First-principles data

Within PET-OMat-S (machine-learned potential), cubic Sr2MgOsO6 [Fm-3m] (+4.5% shear deformation between [110] and [001]) is found to have an energy relative to the unstrained cell of 5.601 meV/atom and a shear stress of 3.167 GPa.